Calculated properties

- bare W(110) slab, reaction [C4H9S]* + ZrCp(NMe2)3 → NMe2* + [C4H9S]Zr(C5H5)(NMe2)2 (ZrCp(NMe2)3 = (cyclopentadienyl)tris(dimethylamido)zirconium) at a full inhibitor layer of butanethiol (bound by BuSH → C4H9S* + ½ H2; 6.1 per nm²), less one molecule per cell,, cell footprint 1.48 nm², gas pressure set to 10 Pa: transition-state theory on rev-vdW-DF2//r2SCAN+rVV10 (remark: not checked against measurements; from a constrained structure, not a true saddle; the final products' energy is unknown; the reference layer relaxed to a lower form; with estimated vibrations) log10 of the net turnover frequency in s⁻¹ at 150 °C, neglecting competing reactions -80.1, log10 of the net turnover frequency in s⁻¹ at 250 °C, neglecting competing reactions -66.1, log10 of the net turnover frequency in s⁻¹ at 350 °C, neglecting competing reactions -56.7